Simulation summary

Crystal, Space group, System, Theory, Bader charge on In [e], Shortest In-N interatomic distance [Å], Length increase ΔL perpendicular to the sheet [Å]
GaN, P6₃mc, "(10-10) cleavage through a layer of substitutional In on Ga sites, wurtzite structure, 1.51 In per nm² or 1 per 4 primitive cells of the plane, neutral cell, cut between atomic planes 1.84 Å apart, with Ga and N outermost on both sides, with In in the crystal before cleaving", r2SCAN, 1.56, 2.11, 0.06